ScHf3Al8 (P3m1), Si substituting for Al (site 3 of 4), 1 in 24 by r2SCAN meta-GGA → substitution energy 0.16 eV
RhCu₂Al₃ (No. 123), Si substitutional on Al (next to 6 Al, 4 Cu and 4 Rh), on 1 of 12 sublattice sites by HSE06 hybrid DFT → substitution energy 1.08 eV
wurtzite-derived magnesium germanium nitride, Ru substitutional on Ge, on 1 of 8 sublattice sites by DFT (PBEsol) → substitution energy 3.65 eV
Ba₅Sn₂Bi (No. 69), Pb substitutional on Bi, on 1 of 4 sublattice sites by r2SCAN+rVV10+SOC (remark: doubtful: it includes the strain energy of another functional's geometry) → substitution energy 0.88 eV
AuZnGe (F-43m), Ag substituting for Au, 1 in 8 by DFT (PBEsol) → substitution energy 0.75 eV
Nb3In (Pm-3n), Ir substituting for In, 1 in 8 by DFT-LDA (remark: doubtful: it includes the strain energy of another functional's geometry) → substitution energy -1.57 eV
La2Pt2Ge3 (P21/m), K substituting for La (9-fold site), 1 in 8 by DFT (PBEsol) → substitution energy 2.62 eV
Nb₃Te₄ (No. 176), Cu substitutional on Nb, on 1 of 12 sublattice sites by HSE06 hybrid DFT → substitution energy 1.43 eV
ZrSn₃S₆Te₂ (No. 8), Br substitutional on S (site 2 of 4), on 1 of 12 sublattice sites by HSE06 hybrid DFT → substitution energy -0.33 eV
Ag3Cu (P4/nmm), Zn substituting for Ag (site 3 of 3), 1 in 24 by optPBE-vdW (remark: doubtful: it includes the strain energy of another functional's geometry) → substitution energy -0.21 eV
BaMgAg₂In (No. 119), Sr substitutional on Ba, on 1 of 5 sublattice sites by r2SCAN+SOC (remark: doubtful: it includes the strain energy of another functional's geometry) → substitution energy 0.02 eV
Y4PSe2S (P2/m), Br substituting for S, 1 in 4 by SevenNet-l3i5 (machine-learned potential) → substitution energy 1.95 eV
wurtzite-stannite Cu₂MnSiS₄, Sb substitutional on S (site 2 of 3), on 1 of 16 sublattice sites by r2SCAN+rVV10 → substitution energy 2.93 eV
Hf₂AgCu (No. 99), Ni substitutional on Ag, on 1 of 8 sublattice sites by r2SCAN+rVV10 → substitution energy -0.28 eV
La2Ni3Ga2 (P21/m), In substituting for Ga, 1 in 8 by r2SCAN meta-GGA → substitution energy 0.44 eV
cadmium silicon phosphide (CdSiP₂) (No. 122), Be substitutional on Cd, on 1 of 8 sublattice sites by SevenNet-0 (machine-learned potential) → substitution energy -0.06 eV
laitakarite (Bi₄Se₃), P substitutional on Bi (3-fold site), on 1 of 16 sublattice sites by SevenNet-0 (machine-learned potential) (remark: doubtful: it includes the strain energy of another functional's geometry) → substitution energy 0.78 eV
SnSi₂Ge₃ (No. 25), Ga substitutional on Sn (site 2 of 2), on 1 of 8 sublattice sites by DFT-LDA → substitution energy -0.11 eV
ordered Mg₀.₇₅Cd₀.₁₂₅Zn₀.₁₂₅S (No. 123), As substitutional on S (next to 6 Mg), on 1 of 16 sublattice sites by DFT (PBEsol) → substitution energy 3.21 eV
Pd2CuAl4 (P4/mmm), Ga substituting for Al, 1 in 16 by r2SCAN meta-GGA → substitution energy 0.43 eV
calcium titanate-type magnesium aluminate, S substitutional on O (next to 2 Al and 2 Mg), on 1 of 40 sublattice sites by MACE-MPA-0 (machine-learned potential) → substitution energy 5.87 eV
lithium oxide (Li₂O) (No. 225), P substitutional on Li, on 1 of 32 sublattice sites by MS-B86bl (remark: doubtful: it includes the strain energy of another functional's geometry) → substitution energy 4.69 eV
InNbO4 (P2/c), Bi substituting for Nb, 1 in 4 by BLYP (remark: doubtful: it includes the strain energy of another functional's geometry) → substitution energy 8.46 eV
beta-molybdenum disilicide, Re substitutional on Si, on 1 of 18 sublattice sites by DFT (PBEsol) → substitution energy 3.28 eV
rhombohedral BiAlO₃ (No. 161), Pt substitutional on Bi, on 1 of 8 sublattice sites by vdW-DF-cx (remark: doubtful: it includes the strain energy of another functional's geometry) → substitution energy 4.02 eV
Y2CrAgC (P4/mmm), Lu substituting for Y, 1 in 12 by DFT (PBEsol) → substitution energy 0.01 eV
MgSiO3 (Imm2), F substituting for O (site 1 of 4), 1 in 18 by r2SCAN meta-GGA → substitution energy 3.23 eV
ScAl₂CNO (No. 166), Cl substitutional on O, on 1 of 8 sublattice sites by DFT (PBEsol) → substitution energy 4.87 eV
Ta3Nb3Co7 (R3m), Sn substituting for Ta (16-fold site), 1 in 12 by r2SCAN+SOC → substitution energy 0.36 eV
magnesium telluride (MgTe) (No. 166), Bi substitutional on Te, on 1 of 14 sublattice sites by vdW-DF (remark: doubtful: it includes the strain energy of another functional's geometry) → substitution energy 2.47 eV
U₂Ru₂Sn (No. 127), Pb substitutional on Sn, on 1 of 6 sublattice sites by DFT (PBEsol) → substitution energy 0.82 eV
fergusonite lutetium tantalate (No. 15), Re substitutional on Lu, on 1 of 4 sublattice sites by MACE-MPA-0+D3(BJ) (machine-learned potential) → substitution energy 9.93 eV